DFT results

r²SCAN+rVV10 gives dicobalt hexacarbonyl tert-butylacetylene adsorbed on amorphous HfO2 with 6.7 F per nm² (molecular adsorbate, areal density 0.84 nm⁻²) (remark: one small patch, and a learned potential made the glass; the surface is metastable, as it has a lower form) a min. d(O–Hf), adsorbate O to surface Hf of 2.51 Å, a largest change in Co-C bond length on adsorption of -0.045 Å, a largest change in C-O bond length on adsorption of 0.019 Å and a largest change in cobalt-cobalt bond length on adsorption of 0.013 Å.